First-principles data

gaseous VH4⁻ (triplet, anion of: vanadium tetrahydride) was studied in ωB97X-D3(BJ), where its V-H distance (center to ligand) equals 1.737 Å, its smallest H-V-H angle equals 109 degrees and its largest H-V-H angle equals 110 degrees.